* Pa2PbSe6 in P-31m, no. 162: r²SCAN+rVV10 mean Bader charge on lead atoms 1.08 e, mean Bader charge on protactinium atoms 2.17 e, mean Bader charge on selenium atoms -0.90 e
* PtNiY2Si4 in Amm2, no. 38: DFT (r2SCAN) mean Bader charge on yttrium atoms 1.72 e, mean Bader charge on nickel atoms -0.98 e, mean Bader charge on platinum atoms -2.33 e, mean Bader charge on silicon atoms -0.03 e
* Eu2O6S in C2/c, no. 15: DFT (r2SCAN) mean Bader charge on europium atoms 2.13 e, mean Bader charge on sulfur atoms 4.09 e, mean Bader charge on oxygen atoms -1.39 e
* Al4Pt3IrCa2 in P-4m2, no. 115: DFT (r2SCAN) mean Bader charge on calcium atoms 1.45 e, mean Bader charge on iridium atoms -2.10 e, mean Bader charge on platinum atoms -2.81 e, mean Bader charge on aluminum atoms 1.91 e
* AgCu3Ni4O12 in Im-3: r²SCAN+U mean Bader charge on silver atoms 0.97 e, mean Bader charge on copper atoms 1.32 e, mean Bader charge on nickel atoms 1.51 e, mean Bader charge on oxygen atoms -0.91 e
* AuPd4Cr in C2/m, no. 12: DFT (r2SCAN) mean Bader charge on chromium atoms 1.03 e, mean Bader charge on palladium atoms -0.18 e, mean Bader charge on gold atoms -0.31 e
* IrK5O6 in C2/m, no. 12: DFT (r2SCAN) mean Bader charge on potassium atoms 0.83 e, mean Bader charge on iridium atoms 2.38 e, mean Bader charge on oxygen atoms -1.09 e
* BaCu4TiO17P4 in P4212, no. 90: r²SCAN+U mean Bader charge on barium atoms 1.74 e, mean Bader charge on copper atoms 1.30 e, mean Bader charge on titanium atoms 2.37 e, mean Bader charge on phosphorus atoms 3.88 e, mean Bader charge on oxygen atoms -1.46 e
* Ba3H5I in Cmcm, no. 63: DFT (r2SCAN) mean Bader charge on barium atoms 1.44 e, mean Bader charge on hydrogen atoms -0.71 e, mean Bader charge on iodine atoms -0.77 e
* Ga5Au2Ca in Immm, no. 71: DFT (r2SCAN) mean Bader charge on calcium atoms 1.45 e, mean Bader charge on gold atoms -1.18 e, mean Bader charge on gallium atoms 0.18 e
* AuTeO4 in P21/c, no. 14: DFT (r2SCAN) mean Bader charge on gold atoms 1.05 e, mean Bader charge on tellurium atoms 3.38 e, mean Bader charge on oxygen atoms -1.11 e
* InNi7Sb2 in I4/mmm, no. 139: DFT (r2SCAN) mean Bader charge on nickel atoms -0.14 e, mean Bader charge on indium atoms 0.52 e, mean Bader charge on antimony atoms 0.22 e
* In3S4 in Fd-3m: DFT (r2SCAN) mean Bader charge on indium atoms 1.30 e, mean Bader charge on sulfur atoms -0.98 e
* CdCaF4 in P4/mmm, no. 123: DFT (r2SCAN) mean Bader charge on calcium atoms 1.69 e, mean Bader charge on cadmium atoms 1.53 e, mean Bader charge on fluorine atoms -0.81 e
* C5H8FNO2 in P212121: r²SCAN+rVV10 mean Bader charge on carbon atoms 0.55 e, mean Bader charge on hydrogen atoms 0.20 e, mean Bader charge on oxygen atoms -1.28 e, mean Bader charge on nitrogen atoms -1.10 e, mean Bader charge on fluorine atoms -0.68 e
* C14H14ClNO4 in Cc, no. 9: r²SCAN+rVV10 mean Bader charge on carbon atoms 0.35 e, mean Bader charge on hydrogen atoms 0.11 e, mean Bader charge on oxygen atoms -1.20 e, mean Bader charge on nitrogen atoms -1.34 e, mean Bader charge on chlorine atoms -0.26 e